Q: What does HSE06 hybrid DFT give for Ge3PbSi8 (P3m1)?
A: The near-Fermi-level density of states (DOS, window half-width ≈ 0.4 eV) is 0.068 states/eV per atom.

Task: estimate the rev-vdW-DF2 result for AgCd3Ir2 (P4/mmm).
Answer: near-Fermi-level density of states (DOS, window half-width ≈ 0.4 eV) 0.525 states/eV per atom

Q: What does r2SCAN+SOC give for 9R-BaO3Ru (-3.6% axial strain along [11-20] at fixed cross-section) (remark: doubtful: the average over energy may be far from the value at the Fermi level itself, and can even change the other way)?
A: The near-Fermi-level density of states (DOS, window half-width ≈ 0.4 eV) is 0.564 states/eV per atom.

Task: estimate the DFT (PBEsol) result for Ag4As4Au3Cu (I-42m).
Answer: near-Fermi-level density of states (DOS, window half-width ≈ 0.4 eV) 0.361 states/eV per atom, stiffness matrix element C11 115.9 GPa, stiffness matrix element C12 89.79 GPa, stiffness matrix element C13 99.42 GPa, stiffness matrix element C33 176.7 GPa and stiffness matrix element C44 -14.86 GPa

Q: What does HSE06 hybrid DFT give for NiPd8RuV2 (C2/m)?
A: The near-Fermi-level density of states (DOS, window half-width ≈ 0.4 eV) is 0.694 states/eV per atom.

Task: estimate the LAK result for CNTi8 (Fm-3m).
Answer: near-Fermi-level density of states (DOS, window half-width ≈ 0.4 eV) 1.184 states/eV per atom and formation energy referenced to the Pm-3m phases of Ti4N and Ti4C -4.566 meV per atom

Q: What does DFT-LDA give for NiAs-type NiTe (P6_3/mmc)?
A: The near-Fermi-level density of states (DOS, window half-width ≈ 0.4 eV) is 0.644 states/eV per atom.

Q: What does r2SCAN meta-GGA give for Pb5Si3 (Amm2)?
A: The near-Fermi-level density of states (DOS, window half-width ≈ 0.4 eV) is 0.396 states/eV per atom and the highest phonon frequency at q = 0 for the cell used in the calculation is 447.3 1/cm.